First-principles data

With r2SCAN meta-GGA, we obtain for Mn3B2 (P4/mbm) a resistivity times mean free path along worst axis of 13.2 ×10⁻¹⁶ Ω m² and a spin polarisation of current of 10 %.
With r2SCAN meta-GGA, we obtain for Mg5ZrAu6 (Immm) a resistivity times mean free path along worst axis of 19.1 ×10⁻¹⁶ Ω m².